The band of the Si-O stretch of OH bonded to Si (mixed with the motion of the slab's own bonds; one mode per cell) at the reacting site before the step O-HfCl3* + MeOH → O-HfCl2(OMe)* + HCl (earlier: HfCl4 binds at O-H and loses Cl as HCl) on alpha-cristobalite SiO2 (101) surface carrying 4.9 × 10¹⁴ single silanols/cm² (lateral cell size 1.6 nm²) was studied in rev-vdW-DF2 (remark: not checked against measurements), where its IR intensity per cell with the field normal to the surface equals 1.2 km/mol.